First-principles data

r²SCAN run on non-crystalline 50SnO2–19In2O3–31GeO2 (mol%) (remark: a learned potential made the glass) finished: static dielectric constant = 13.8